First-principles data

Compound  Symmetry  Functional  Result
Sc4BiS2  #194  r²SCAN+rVV10  density ρ 5.09 g/cm^3; E_compound − E_competing phases 112 meV/atom; E_coh 5.07 eV atom⁻¹; electronic DOS g(E_F) 0.49 per eV per atom
Sc3GaO  Pm-3m  HSE  calculated band gap 0.00 eV